* ordered As₂Te₀.₇₅S₂.₂₅ (P1̄): HSE06+D3 theoretical direct band gap 1.14 eV, theoretical band gap including spin-orbit coupling 1.00 eV, D_calc 4.70 g/cm³, energy above the convex hull of competing phases 65 meV/atom